Calculated properties

amorphous HfO2 at 6.7 OH per nm² with surface O-MoO2Br* formed via O-H* + MoO2Br2 → O-MoO2Br* + HBr, H2 adsorbed, surface cell area 1.19 nm² / rev-vdW-DF2//r2SCAN+rVV10 (remark: not checked against measurements; one patch of a glass that a learned potential made) / non-dissociative adsorption energy (negative if bound) -0.11 eV
clean TiN (100) facet, reaction Ru(cymene)(chd) → Ru(chd)* + cymene* (Ru(cymene)(chd) = (1,3-cyclohexadiene)(p-cymene)ruthenium) at a full inhibitor layer of acetylacetone (enol) (bound by Hacac → C5H7O2* + ½ H2; 3.4 per nm²), less one molecule per cell,, surface cell area 1.78 nm² / rev-vdW-DF2//r2SCAN+rVV10 (remark: not checked against measurements; from a constrained structure, not a true saddle; its electronic state is in doubt) / Ea from the adsorbed state 5.42 eV
OH-terminated amorphous SiO2 (4.1 OH nm⁻²), reaction O-H* + SiH2I2 → O-SiHI2* + H2 at a full inhibitor layer of (dimethylamino)trimethylsilane (bound by SiMe3(NMe2) + H* → SiC3H9* + C2H7N; 2.8 per nm²), surface cell area 1.45 nm² / r2SCAN+rVV10 (remark: one patch of a glass that a learned potential made; the slab has a lower form) / transition-state H–H distance between the reacting atoms 1.07 Å / dTS(Si–O), reacting atoms 1.79 Å / dTS(O–H), reacting atoms 1.20 Å / dTS(Si–H), reacting atoms 1.61 Å
clean (110) surface of tungsten, MoF6 adsorbed on a full inhibitor layer of ethanol (bound by EtOH → C2H5O* + ½ H2; 6.7 per nm²), surface cell area 1.48 nm² / optB88-vdW//r2SCAN+rVV10 (remark: not checked against measurements; it binds more strongly between the inhibitors; the adsorbed precursor is ionized, so this holds only at about one per cell) / non-dissociative adsorption energy (negative if bound) -1.81 eV
clean (111) surface of copper, reaction [C4H9O3P]H* + Hf(NEtMe)4 → [C4H9O3P]Hf(NEtMe)3* + HNEtMe (Hf(NEtMe)4 = tetrakis(ethylmethylamido)hafnium) at a full inhibitor layer of butylphosphonic acid (bound by BuPO3H2 → PC4H10O3* + ½ H2; 5.4 per nm²), less one molecule per cell,, in-plane cell area 1.48 nm², pressure of the gas 10 Pa / transition-state theory on r2SCAN+rVV10 (remark: not checked against measurements; a chelated product may be lower; a product has no bond to the surface, and might desorb; the reference layer relaxed to a lower form; the separated products may be too high; with estimated vibrations) / log10 of the pre-exponential factor for product desorption in s⁻¹ at 250 °C 19.2 / log10 of the first-order rate constant for desorption of the gaseous product in s⁻¹ at 250 °C 9.8
bare Ru(10-10), reaction C5H14NSi* → CH2* + C4H12NSi* at a full inhibitor layer of (dimethylamino)trimethylsilane (bound by SiMe3(NMe2) → SiC5H14N* + ½ H2; 2.2 per nm²), 0.92 nm² cell / transition-state theory on rev-vdW-DF2//r2SCAN+rVV10 (remark: r2SCAN+rVV10 missed its lab check on layers' densities and losses; its electronic state is in doubt; r2SCAN+rVV10's magnetism here may be an artefact; the products may lie far above their lowest places; with estimated vibrations) / log10 of the back-reaction rate constant in s⁻¹ at 250 °C 8.0